* O atom adsorbed on Ru(0001) at a C precoverage of 3.9 nm⁻², in-plane cell area 1.02 nm²: rev-vdW-DF2 (remark: the layer rearranges into a higher form than its reference, and a lower one may exist; the search may have missed a lower arrangement of the layer) closest O(ads)–Ru(surf) contact 2.02 Å